First-principles data

Ta2WZn (P4/mmm) was studied in r2SCAN, where its average Ta Bader charge equals 0.73 e, its average W Bader charge equals -0.78 e and its average Zn Bader charge equals -0.68 e.
AuZnGa (F-43m) was studied in r2SCAN, where its average Au Bader charge equals -1.09 e, its average Zn Bader charge equals 0.52 e and its average Ga Bader charge equals 0.57 e.
Within r2SCAN, Y6Fe2Au (Immm) is found to have an average Y Bader charge of 1.08 e, an average Fe Bader charge of -1.86 e and an average Au Bader charge of -2.74 e.
Within r2SCAN, Ni3Pt4Al2 (C2/m) is found to have an average Ni Bader charge of 0.11 e, an average Pt Bader charge of -1.16 e and an average Al Bader charge of 2.16 e.